| formula | symmetry | method | remark | K/μ | longitudinal sound velocity [km/s] | transverse sound velocity [km/s] | average sound velocity [km/s] | characteristic Debye temperature Θ [K] | lower limit of lattice thermal conductivity [W m⁻¹ K⁻¹] | measured |
|---|---|---|---|---|---|---|---|---|---|---|
| YAlSn | Cmcm | r²SCAN | metallic, and in good metals electrons carry most of the heat | 1.78 | 4.78 | 2.71 | 3.01 | 313 | 0.69 | - |
| 1T-TaS2 | P-3m1 | r2SCAN+rVV10 | metallic, and in good metals electrons carry most of the heat | 1.41 | 3.70 | 2.23 | 2.47 | 273 | 0.63 | Debye temperature 172 K (1T, powder, calorimetric, from T^3 term, counting one atom per formula unit, low-temperature heat capacity) |
| BaPtSn2Ge | I4mm | r²SCAN | metallic, and in good metals electrons carry most of the heat | 1.85 | 3.81 | 2.14 | 2.38 | 242 | 0.52 | - |
| PdP4 | P2_1/c | r²SCAN | metallic, and in good metals electrons carry most of the heat | 2.44 | 5.72 | 2.94 | 3.30 | 382 | 0.98 | - |